First-principles data

## gas-phase dissociative ionization e⁻ + Si(OEt)2 → Si(OEt)⁺ + OEt + 2 e⁻
r2SCAN-D4//ωB97X-D3(BJ) results
remark: not checked against measurements; a structure keeps a stray imaginary mode
thermochemical threshold at 0 K: 10.73 eV